Computed values

## MgCoIrSn in F-43m
DFT (r2SCAN) results
near-Fermi-level density of states (DOS, window half-width ≈ 0.2 eV): 0.446 states/eV per atom
mean carrier speed at the Fermi energy: 5.911 10⁵ m/s
spin polarization near the Fermi level: -3.25 %
GH: 60.47 GPa
modulus of elasticity (Hill average): 158.5 GPa
stiffness matrix element C11: 179.9 GPa